First-principles data

Formula	Space group	Case	Method	Remark	Result
HfSiC2	P3m1, #156	-	MACE-MPA-0 (machine-learned potential)	without LO-TO splitting	top zone-centre optical mode 1113 cm-1
NaLiO8Cl2	Amm2, #38	under biaxial strain of +2.4% in the (100) plane	PET-OMat-S (machine-learned potential)	-	atomic volume 14.2 Å^3/atom
In2GaAlS6	P-6m2, #187	-	GGA-PBE	-	atomic volume 21.4 Å^3/atom
CdFeOS	R3m, #160	[0001] axis strained uniaxially by -1%	PET-OMat-S (machine-learned potential)	doubtful: it relaxed to a cell whose proportions differ from the given one's by over 8%	atomic volume 15.3 Å^3/atom
CdCl2-type nickel(II) chloride	R-3m, #166	-	rVV10	-	lowest Γ-point phonon frequency excluding acoustic modes (imaginary reported as negative) 160.3 cm-1
ZrSi2O6	C2, #5	[100] axis strained uniaxially by -1%	GLLB-SC	-	effective mass of electrons 0.62 m₀
2H delafossite copper gallium oxide	-	biaxially strained by +3% in the (0001) plane, cell otherwise fixed	GGA-PBE	-	average nearest-neighbor distance 1.930 angstrom; minimum first-shell distance around O 1.887 angstrom; longest O bond length in the first coordination shell 2.059 angstrom
SnSiO4	P2, #3	-	rigid-ion Morse (force field)	without LO-TO splitting	top zone-centre optical mode 994 cm-1